Simulation summary

Task: estimate the DFT-PBE result for K4P3I3 [Cm, no. 8].
Answer: ⟨d⟩ from the I site to its 4 NNs 3.493 Å

Task: estimate the DFT (r2SCAN) result for Pd2PSb2I [P21, no. 4].
Answer: ⟨d⟩ from the I site to its 4 NNs 2.871 Å